Simulation summary

| formula | functional | remark | undoped Seebeck coefficient (a, 600 K) [μV/K] | undoped Seebeck coefficient (a, 900 K) [μV/K] | undoped Seebeck coefficient (c, 600 K) [μV/K] | undoped Seebeck coefficient (c, 900 K) [μV/K] |
|---|---|---|---|---|---|---|
| anti-K2NiF4-type Ba₄Sb₂O | r2SCAN with spin–orbit coupling | The undoped crystal's own electrons and holes change the coefficient by 10 μV/K or more up to 10¹⁸ per cm³ at 900 K, and the second set's often at heavier doping and lower temperature too. Those values hang on the gap, and on giving electrons and holes the same relaxation time. r2SCAN usually makes a gap too narrow. HSE06 gives these bands a gap of 0.95 eV | -101 | -118 | -578 | -424 |